We ran DFT-r2SCAN on AlTaZn (space group Imma, no. 74) and found that its rigidity modulus is 128 GPa, its Young's modulus is 306 GPa, its Poisson's ratio σ is 0.20, its D_calc is 10.1 g cm⁻³, its bulk modulus B is 168 GPa and its A^U is 0.02.
When Ga₃Ni₂Y (space group P6/mmm, no. 191) is calculated with DFT-r2SCAN, the Ni–Ga nearest-neighbor distance is 2.46 Å and the Y–Ni nearest-neighbor distance is 2.83 Å.